DFT results

compound  space group  functional  nearest neighbours (Al–Br) [Å]  nearest neighbours (Ba–Br) [Å]
rhombohedral barium aluminum bromide BaAl3Br12  R3c  r2SCAN+rVV10  2.27  3.29